{"compound": "Ba2TiSnO6", "space_group": "P4/mmm", "system": "+2.4% (001) biaxial strain, out-of-plane dimension fixed", "method": "r²SCAN", "energy relative to the unstrained cell [meV/atom]": 17.32, "mean in-plane stress, positive in tension [GPa]": 8.465}
{"compound": "W2MoO9", "space_group": "Cmmm", "system": "+1% (001) biaxial strain", "method": "PET-OMAD-S (machine-learned potential)", "energy relative to the unstrained cell [meV/atom]": 4.038, "mean in-plane stress, positive in tension [GPa]": 4.250}
{"compound": "Mo6GaAs", "space_group": "Pm-3", "system": "+1% (001) biaxial strain", "method": "GGA-PBE", "energy relative to the unstrained cell [meV/atom]": 3.937, "mean in-plane stress, positive in tension [GPa]": 4.336}
{"compound": "Si2N2O", "space_group": "Cmc21", "system": "-1% uniaxial strain along [100]", "method": "PET-MAD-S 1.6+D3(BJ) (machine-learned potential)", "energy relative to the unstrained cell [meV/atom]": 0.996, "uniaxial stress, positive in tension [GPa]": -2.713}
{"compound": "LiBiTi2O6", "space_group": "Pmm2", "system": "+1.2% [100] uniaxial strain", "method": "SevenNet-0 (machine-learned potential)", "energy relative to the unstrained cell [meV/atom]": 0.577, "uniaxial stress, positive in tension [GPa]": 1.130}
{"compound": "Ta2VN3", "space_group": "P-6", "system": "-2.25% (0001) biaxial strain, out-of-plane dimension fixed", "method": "GGA-PBE", "energy relative to the unstrained cell [meV/atom]": 26.11, "mean in-plane stress, positive in tension [GPa]": -17.42}
{"compound": "TaMoAs2I2", "space_group": "Cm", "system": "-2% [010] uniaxial strain", "method": "PBE+D3(BJ)", "energy relative to the unstrained cell [meV/atom]": 4.181, "uniaxial stress, positive in tension [GPa]": -2.961}
{"compound": "NbP", "space_group": "I4_1md", "system": "-1% (001) biaxial strain", "method": "MACE-MPA-0 (machine-learned potential)", "energy relative to the unstrained cell [meV/atom]": 4.016, "mean in-plane stress, positive in tension [GPa]": -4.213}
{"compound": "NaFeAs", "space_group": "P4/nmm", "system": "-1% [001] uniaxial strain", "method": "PET-OMat-S (machine-learned potential)", "energy relative to the unstrained cell [meV/atom]": 0.178, "uniaxial stress, positive in tension [GPa]": -0.308}
{"compound": "Pt", "space_group": "Fm-3m", "system": "-1% biaxial strain in the (001) plane", "method": "PET-OMAD-S (machine-learned potential)", "energy relative to the unstrained cell [meV/atom]": 1.296, "mean in-plane stress, positive in tension [GPa]": -1.522}
{"compound": "ordered LiTa0.5Nb0.5O3", "space_group": "R3", "system": "+2% (0001) biaxial strain", "method": "SevenNet-0 (machine-learned potential)", "energy relative to the unstrained cell [meV/atom]": 4.947, "mean in-plane stress, positive in tension [GPa]": 3.481}
{"compound": "ordered ZnS0.75Se0.25", "space_group": "P3m1", "system": "under +1.2% shear between [0001] and [1-100]", "method": "PET-OMAD-S (machine-learned potential)", "energy relative to the unstrained cell [meV/atom]": 0.237, "shear stress [GPa]": 0.321}
{"compound": "W2Mo", "space_group": "Fmmm", "system": "uniaxial strain ∥ [100]: +3%, transverse dimensions constant", "method": "EAM (force field)", "energy relative to the unstrained cell [meV/atom]": 20.88, "uniaxial stress, positive in tension [GPa]": 13.45}
{"compound": "WSeTe", "system": "two-dimensional structure, biaxial in-plane strain ε = +1.5%", "method": "GGA-PBEsol", "energy relative to the unstrained cell [meV/atom]": 5.804, "mean in-plane stress, positive in tension [N/m]": 1.850}
{"compound": "Al2NP", "space_group": "P3m1", "system": "-2.25% biaxial strain in the (10-10) plane, other dimensions held", "method": "optB86b-vdW", "energy relative to the unstrained cell [meV/atom]": 14.68, "mean in-plane stress, positive in tension [GPa]": -7.148}
{"compound": "Ni3Fe", "space_group": "I4/mmm", "system": "+0.75% [110] uniaxial strain", "method": "MACE-MPA-0 (machine-learned potential)", "energy relative to the unstrained cell [meV/atom]": 0.519, "uniaxial stress, positive in tension [GPa]": 1.956}
{"compound": "rutile GeO2", "space_group": "P4_2/mnm", "system": "+2% (001) biaxial strain, out-of-plane dimension fixed", "method": "rigid-ion Morse (force field)", "energy relative to the unstrained cell [meV/atom]": 13.28, "mean in-plane stress, positive in tension [GPa]": 10.58}
{"compound": "stannite-type Ag2ZnSnS4", "system": "+1.6% (100) biaxial strain", "method": "GGA-PBEsol", "energy relative to the unstrained cell [meV/atom]": 1.808, "mean in-plane stress, positive in tension [GPa]": 0.828}
{"compound": "ordered ScIn0.5Al0.5O3", "space_group": "R3", "system": "-1% (0001) biaxial strain", "method": "GGA-PBEsol", "energy relative to the unstrained cell [meV/atom]": 2.975, "mean in-plane stress, positive in tension [GPa]": -4.105}
{"compound": "Ba3BPO3", "space_group": "P6_3/mmc", "system": "+2% (0001) biaxial strain", "method": "GGA-PBEsol", "energy relative to the unstrained cell [meV/atom]": 6.515, "mean in-plane stress, positive in tension [GPa]": 2.488}
{"compound": "cubic NaTaO3", "space_group": "Pm-3m", "system": "+1.5% [001] uniaxial strain", "method": "GGA-PBE", "energy relative to the unstrained cell [meV/atom]": 3.448, "uniaxial stress, positive in tension [GPa]": 5.862}
{"compound": "ordered W0.75Mo0.25", "space_group": "P2/m", "system": "-1.5% [100] uniaxial strain", "method": "EAM (force field)", "energy relative to the unstrained cell [meV/atom]": 4.461, "uniaxial stress, positive in tension [GPa]": -6.127}
{"compound": "SnGe6Pb", "space_group": "P3m1", "system": "+2.25% (0001) biaxial strain", "method": "LDA", "remark": "doubtful", "energy relative to the unstrained cell [meV/atom]": 9.405}
{"compound": "Bi2Sb4Se2Te7", "space_group": "C2/m", "system": "+1.6% [010] uniaxial strain", "method": "LDA", "energy relative to the unstrained cell [meV/atom]": 1.330, "uniaxial stress, positive in tension [GPa]": 0.866}